First-principles data

Calculations on v(Si)[0] (next to 1 Ge and 3 Si) in Si4Ge3Sn (P3m1) (32-atom supercell) with DFT-LDA yield a DOS near EF (about ±0.4 eV) of 0.167 states/eV per atom.

With optB88-vdW, we obtain for v(Se)[0] (site 3 of 4) in TaW3Se4Te4 (P3m1) (36-atom supercell) a DOS near EF (about ±0.4 eV) of 0.357 states/eV per atom.

Calculations on SnCSi6 (R3m) with DFT (PBE) yield a DOS near EF (about ±0.4 eV) of 0.132 states/eV per atom.

With r2SCAN meta-GGA, we obtain for Sn(Sb) (site 4 of 5) in In2Ga4AsSb5 (Pm) (20% Sn doping) a DOS near EF (about ±0.4 eV) of 0.147 states/eV per atom.

With DFT (PBEsol), we obtain for MnFe2Ni5 (Cmmm) a DOS near EF (about ±0.4 eV) of 1.019 states/eV per atom, a spin polarisation of the electronic states near the Fermi level of -19.28 %, a VRH shear modulus G of 98.18 GPa, an E_VRH of 252.4 GPa, a largest atomic spin magnetic moment of 2.765 μB and a ν (Hill average) of 0.286.

With DFT-LDA, we obtain for Pb(Sb) in La4Sb3 (I-43d) (substituted fraction x = 1/12) a DOS near EF (about ±0.4 eV) of 0.844 states/eV per atom.

With DFT (PBEsol), we obtain for Nb5Si3 (Fmmm) a DOS near EF (about ±0.4 eV) of 0.415 states/eV per atom.

With r2SCAN meta-GGA, we obtain for Li(Ag) (site 1 of 5) in Ag5CuSn2 (Pm) (substituted fraction x = 1/20) a DOS near EF (about ±0.4 eV) of 0.254 states/eV per atom.

Calculations on Li substituting for Cu in CaCu2O3 (Pmmn) (1 in 8) with PBE+D3(BJ) yield a DOS near EF (about ±0.4 eV) of 0.264 states/eV per atom.

With SCAN, we obtain for HfN (P63/mmc) a DOS near EF (about ±0.4 eV) of 0.220 states/eV per atom.

Calculations on Va(C)[0] (next to 5 Ta and 1 V) in Ta2VC3 (I4/mmm) (30-atom supercell) with r2SCAN meta-GGA yield a DOS near EF (about ±0.4 eV) of 0.437 states/eV per atom.

Calculations on a neutral S vacancy (next to 3 Mo) in NbMoS4 (P-6m2) (24-atom cell) with GFN1-xTB (tight binding) yield a DOS near EF (about ±0.4 eV) of 0.581 states/eV per atom.